Calculations on Ca2RhIrO6 (P21/c) with r²SCAN yield a shear modulus of 74 GPa and a Young's modulus of 196 GPa.
Calculations on the (012) surface of Zr2BeSi (P21/m) with r²SCAN yield a work function of 4.11 eV.